{"formula": "Rb₂Mo₃O₁₂Se(0001) surface", "sg": "No. 159", "xc": "r2SCAN meta-GGA", "surface energy [J/m2]": 0.26}
{"formula": "GeIr2S3", "sg": "P21", "case": "(010) surface", "xc": "r2SCAN+rVV10", "surface energy [J/m2]": 1.43}
{"formula": "PtPdP₄(101̄) surface", "sg": "No. 14", "xc": "r2SCAN meta-GGA", "surface energy [J/m2]": 1.66}
{"formula": "Hf₄In₂Na₃N₈F(112̄0) surface", "sg": "No. 156", "xc": "r2SCAN meta-GGA", "surface energy [J/m2]": 2.07}
{"formula": "Cu6ZnGe2", "sg": "P-62m", "case": "(10-11) surface", "xc": "r2SCAN meta-GGA", "surface energy [J/m2]": 0.83}
{"formula": "Ti₃ScN₄(100) surface", "sg": "No. 221", "xc": "DFT (PBEsol)", "surface energy [J/m2]": 1.39}
{"formula": "GeWO₄(211) surface", "sg": "No. 198", "xc": "r2SCAN+U", "surface energy [J/m2]": 0.24}
{"formula": "SnZnRu₄WTi(113) surface", "sg": "No. 123", "xc": "r2SCAN meta-GGA", "surface energy [J/m2]": 2.52}
{"formula": "GaPt₂SbS₂(100) surface", "sg": "No. 4", "xc": "r2SCAN meta-GGA", "surface energy [J/m2]": 0.63}
{"formula": "PdKRbP₂(100) surface", "sg": "No. 36", "xc": "r2SCAN+rVV10", "surface energy [J/m2]": 0.53}
{"formula": "AlB2-type thorium disilicide(101̄0) surface", "xc": "r2SCAN meta-GGA", "surface energy [J/m2]": 0.98}
{"formula": "Cu₂CsBr₃(021) surface", "sg": "No. 63", "xc": "r2SCAN+rVV10", "surface energy [J/m2]": 0.29}
{"formula": "Sn₂ZnCdAs₄(211) surface", "sg": "No. 82", "xc": "r2SCAN+rVV10", "surface energy [J/m2]": 0.77}
{"formula": "Co₆Zr₂B(111) surface", "sg": "No. 225", "xc": "r2SCAN meta-GGA", "surface energy [J/m2]": 2.44}
{"formula": "Ba3Hf2TiS9", "sg": "P63/mmc", "case": "(10-10) surface", "xc": "r2SCAN meta-GGA", "surface energy [J/m2]": 0.55}
{"formula": "ReTi₅Zr₃(112̄) surface", "sg": "No. 1", "xc": "r2SCAN meta-GGA", "surface energy [J/m2]": 2.01}
{"formula": "silicon ditelluride(213) surface", "sg": "No. 122", "xc": "r2SCAN meta-GGA", "remark": "may be polar", "surface energy [J/m2]": 0.43}
{"formula": "Au₂Cu₃(105) surface", "sg": "No. 139", "xc": "r2SCAN+rVV10", "surface energy [J/m2]": 1.61, "lab value": "Cu0.6Au0.4 (alloy): mean surface energy 0.93 J/m² (1123 K)"}
{"formula": "SnCu₂Mg₂Ge(101) surface", "sg": "No. 115", "xc": "r2SCAN+rVV10", "surface energy [J/m2]": 1.17}
{"formula": "FeSeS", "sg": "P213", "case": "(110) surface, no spin", "xc": "r2SCAN+rVV10", "surface energy [J/m2]": 1.62}
{"formula": "ZnCu₂SiSe₂S₂(301̄) surface", "sg": "No. 5", "xc": "r2SCAN meta-GGA", "surface energy [J/m2]": 0.51}
{"formula": "defect chalcopyrite mercury gallium sulfide(100) surface", "sg": "No. 82", "xc": "r2SCAN+rVV10", "surface energy [J/m2]": 0.62}
{"formula": "Fe₂Mn₂PS₃(102) surface", "sg": "No. 38", "xc": "r2SCAN meta-GGA", "surface energy [J/m2]": 0.72}
{"formula": "Fe₂CoS₃(011) surface", "sg": "No. 44", "xc": "r2SCAN meta-GGA", "remark": "perhaps lowered by a distortion", "surface energy [J/m2]": 0.77}
{"formula": "Sc8MgRu12Sn3", "sg": "I4/mmm", "case": "(102) surface", "xc": "r2SCAN meta-GGA", "surface energy [J/m2]": 2.07}
{"formula": "Cu2HfSe3", "sg": "C2/m", "case": "(20-1) surface", "xc": "r2SCAN meta-GGA", "surface energy [J/m2]": 0.22}
{"formula": "GaMg₃N(210) surface", "sg": "No. 221", "xc": "r2SCAN meta-GGA", "surface energy [J/m2]": 1.16}
{"formula": "bismuth trioxide(101̄) surface", "sg": "No. 15", "xc": "r2SCAN+rVV10", "surface energy [J/m2]": 0.35}
{"formula": "SnBaS₃(012) surface", "sg": "No. 62", "xc": "r2SCAN meta-GGA", "surface energy [J/m2]": 0.42}
{"formula": "Li3Pd2Be13", "sg": "P-6m2", "case": "(10-11) surface", "xc": "r2SCAN meta-GGA", "surface energy [J/m2]": 1.89}
{"formula": "AuCuO₂(111) surface", "sg": "No. 14", "xc": "r2SCAN+U", "surface energy [J/m2]": 0.73}
{"formula": "ZnGa2GeN4", "sg": "Pmc21", "case": "(010) surface", "xc": "r2SCAN meta-GGA", "remark": "may be polar", "surface energy [J/m2]": 2.20}